hexagonal La2O3, La-site Co, charge +3, spin 5/2, about Cs symmetry, nucleus: La with 7 O at 2.32 to 2.75 Å, 3.4 Å from the atom with the most spin, mean of 2 alike by DD-PBE0 on HSE06 geometries (remark: hardly checked against measurements for such a metal; a lower, rearranged state exists; the isotropic part lacks core polarization) → isotropic ¹³⁹La hyperfine coupling a 7.24 MHz, axial ¹³⁹La hyperfine coupling b (A∥ = a + 2b) 1.85 MHz